Simulation summary

C14H7N4O12Rb [P-1] | r²SCAN+rVV10 shifted to the HSE06 gap | index of refraction at 36° to the b-axis for a wavelength of 589 nm 1.59 | 589 nm refractive index for polarization 14° off the c-axis 1.87 | 589 nm refractive index along an indicatrix axis inclined at 54° to a 1.99
Fe8Ta3Zr [R3m] | DFT-r2SCAN | Zr magnetic moment -0.49 Bohr magnetons
SnAlAgSe4 [Imma] | DFT-r2SCAN | electron m* (∥ a) 0.11 mₑ | m_e* along c 0.11 mₑ | electron effective mass along b 0.23 mₑ
CuCoGaF6 [P-31c] | r²SCAN+U | ab-plane hole mass 20 mₑ | effective hole mass along the crystallographic c axis 13 mₑ
Pd4Cu3Si [I4/mmm] | DFT-r2SCAN | mean net atomic charge of Pd from Bader analysis -0.36 e | mean net atomic charge of Cu from Bader analysis 0.24 e | mean net atomic charge of Si from Bader analysis 0.72 e
ZnHgTe2 [Pmn21] | r²SCAN+rVV10 shifted to the HSE06 gap | computed E_onset − E_g 0.19 eV | photon energy at which the direct absorption coefficient reaches 10 μm⁻¹ 2.35 eV | coefficient of direct absorption for 589 nm light 7.8 per μm | photovoltaic efficiency limit of a 0.5 μm film from direct optical transitions 26.4 %
MoNbPaO6 [P-31c] | r²SCAN+U | magnetic moment 0.0 μB per atom
Sc2EuSe4 [Pnma] | r²SCAN shifted to the HSE06 gap | long-wavelength refractive index 2.78 | high-frequency dielectric constant ε_∞ 7.75 | refractive index n (λ = 589 nm) 2.86 | Δn (long-wavelength limit) 0.192 | birefringence at a wavelength of 589 nm 0.343 | photon energy at which the direct absorption coefficient reaches 1 μm⁻¹ 1.48 eV
Al3Rh2Sr [Cmcm] | DFT-r2SCAN | interband contribution to ε_2 at 0.5 eV 65 | interband contribution to ε_2 at 0.75 eV 59 | interband contribution to ε_2 at 1 eV 41 | interband contribution to ε_2 at 1.25 eV 21 | interband contribution to ε_2 at 1.5 eV 16 | interband contribution to ε_2 at 2 eV 11
Ti2CaF10 [C2] | DFT-r2SCAN | volume per atom 16 A^3/atom
SnMnCdCl6 [P-31c] | r²SCAN+U+rVV10 | ab-plane hole mass 1.3 mₑ | effective hole mass along the crystallographic c axis 0.83 mₑ
La4SiN2 [Cmcm] | DFT-r2SCAN | volume per atom 23 A^3/atom
ScInB2O6 [R-3] | DFT-r2SCAN | ab-plane hole mass 1.4 mₑ | effective hole mass along the crystallographic c axis 3.0 mₑ
Ag2GeTe2S [Cmc21] | r²SCAN+rVV10 | Pugh ratio (K/G) 3.82 | compressional wave velocity 3.36 km/s | transverse acoustic velocity 1.48 km/s | average acoustic velocity 1.67 km/s | Debye temperature T_D 165 K | theoretical minimum κ_L 0.39 W/(m·K)
K6FeBr8 [I4/mmm] | r²SCAN+U+rVV10 | mean Bader atomic volume of potassium 21.8 Å3 | mean Bader atomic volume of iron 12.6 Å3 | mean Bader atomic volume of bromine 42.6 Å3
In9Zn2Ba [P6/mmm] | DFT-r2SCAN | volume per atom 27 A^3/atom
Sn5Zn2Ca5 [Immm] | DFT-r2SCAN | single-crystal elastic constant C11 106 GPa | single-crystal elastic constant C12 19.9 GPa | single-crystal elastic constant C13 31.5 GPa | single-crystal elastic constant C22 86.7 GPa | single-crystal elastic constant C23 26.2 GPa | single-crystal elastic constant C33 66.9 GPa
ScMn2Tl3Se6 [C2/m] | DFT-r2SCAN | ΔH_f -0.9 eV/atom
Tl2KCsCl4 [P2/m] | r²SCAN+rVV10 | d_NN(Tl–Cl) 3.15 Å | d_NN(K–Cl) 3.20 Å | d_NN(Cs–Cl) 3.33 Å
Y3Ir7Zn2 [R-3m] | DFT-r2SCAN | ΔH_f -0.7 eV/atom
Ce2SBr2 [R-3m] | r²SCAN+rVV10 | volume per atom 29 A^3/atom
TcBa2K3O6 [C2/m] | DFT-r2SCAN | d_NN(Tc–O) 1.99 Å | d_NN(Ba–O) 2.60 Å | d_NN(K–O) 2.61 Å
La5Ag5Zn2 [C2/m] | DFT-r2SCAN | interband contribution to ε_2 at 3 eV 6.0 | interband contribution to ε_2 at 5 eV 4.9
Eu3SbO7 [Cmcm] | DFT-r2SCAN | conduction-band density-of-states effective mass 8.5 mₑ | conduction-band effective DOS at 300 K 6.2e+20 cm^-3 | energy distance to the next-lowest conduction band with the same spin orientation 0.00 eV | energy of the opposite-spin conduction band minimum above the CBM 2.89 eV | effective hole mass 2.9 mₑ | DOS effective mass m*_DOS (holes) 1.7 mₑ
CuIrLa4 [P21/m] | DFT-r2SCAN | ρλ product along the least favorable axis 26.8 ×10⁻¹⁶ Ω m²
CsSmCdTe3 [Cmcm] | r²SCAN+rVV10 shifted to the HSE06 gap | refractive index n_a at 589 nm 2.97 | refractive index for 589 nm light polarised parallel to the b-axis 2.67 | refractive index along the c axis at 589 nm 2.90
Au2AgPd4 [P1] | DFT-r2SCAN | DOS at the Fermi level 0.76 per eV per atom
PbHgCs2 [Cmcm] | r²SCAN shifted to the HSE06 gap + SOC | computed E_onset − E_g 0.09 eV | photon energy at which the direct absorption coefficient reaches 10 μm⁻¹ 1.31 eV | coefficient of direct absorption for 589 nm light 57 per μm | photovoltaic efficiency limit of a 0.5 μm film from direct optical transitions 23.8 %
Pt3CaAs [I4mm] | DFT-r2SCAN | absorption cross section per unit volume of a small sphere in water from 400 to 700 nm 16 μm²/μm³ | absorption cross section per unit volume of a small sphere in water from 700 to 1350 nm 5.1 μm²/μm³
Mn4HfGe6 [Fmm2] | DFT-r2SCAN | maximum spin moment within an atomic sphere 2.21 Bohr magnetons | energy of the lowest competing magnetic order relative to the lowest altermagnetic order -76 meV per magnetic atom
Bi3Ca9N2 [P-3m1] | r²SCAN+rVV10 | rigidity modulus 34.0 GPa | Young's modulus of elasticity 81.9 GPa | Poisson ratio 0.20 | density 4.71 g/cc | B 46.2 GPa | A_U 0.42
RuMn3La4Si4 [P-4m2] | DFT-r2SCAN | mean Bader atomic volume of lanthanum 26.1 Å3 | mean Bader atomic volume of manganese 13.7 Å3 | mean Bader atomic volume of ruthenium 19.6 Å3 | mean Bader atomic volume of silicon 24.0 Å3